Simulation summary

PBEsol+DMFT gives a (001)-oriented film of Y2CoAl4Ge2 (about 10 Å thick (on the ordered crystal's own axes)) a largest long-lived d-shell local moment in the paramagnetic state of 0.072 μ_B, a maximum short-time (τ = 0) d-shell moment of 1.309 μ_B and an effective mass enhancement of 1.035. r2SCAN+SOC predicts that the (10-10) surface plane of Ca6Pd2Ge [P-62m, No. 189] (13.4 Å film) (remark: doubtful: it includes the strain energy of another functional's geometry) has a surface energy per unit area of 0.6 J m⁻². r2SCAN meta-GGA gives InGeO3 [P-31m, No. 162] a calculated maximum bandgap in the neighbourhood of the Fermi energy of 1.879 eV and a calculated HOMO-LUMO gap of 1.879 eV. EAM (force field) gives FeCoNi3Pt3 [C2/m, No. 12] a VRH shear modulus G of 55.50 GPa, an aggregate Young's modulus Y (VRH) of 152.5 GPa, a maximum zone-centre vibrational frequency of the computational cell of 261.6 cm^-1, a Poisson's ratio (Voigt–Reuss–Hill average) of 0.374, a polycrystalline longitudinal sound velocity of 4.289 km s⁻¹ and a polycrystalline transverse sound velocity of 1.924 km s⁻¹. r2SCAN meta-GGA gives the (100) surface of Nb5In2 [C2/m] (14.9 Å film) a WF of 3.7 eV. DFT (PBEsol) predicts that the (100) surface plane of orthorhombic YFO [Pnma, No. 62] (8.3 Å film) has a density of states within about 0.2 eV of the Fermi energy of 0.468 states/eV per atom, a spin polarization near the Fermi level of -67.38 % and a largest on-site spin moment of 2.874 μ_B. BLYP gives sodium on the tantalum site (NaTa) (site 1 of 2) in SrTa4O11 [P6322, No. 182] (1 in 8) a net spin magnetisation per cell of 4 μ_B and a largest on-site spin moment of 0.486 μ_B. r2SCANh predicts that a neutral F interstitial in Ag3SbF12 [P-1] (32-atom cell) has a net spin magnetisation per cell of 1 μ_B and a largest on-site spin moment of 0.769 μ_B.